First-principles data

GaAl5P6 (space group P31m), -0.5% uniaxial strain along [11-20] / DFT (PBEsol) / wavenumber of the lowest-lying optical phonon at the Brillouin zone centre (negative if imaginary): 91.82 cm-1 / average ε_∞: 8.732 / isotropically averaged refractive index n(λ → ∞): 2.955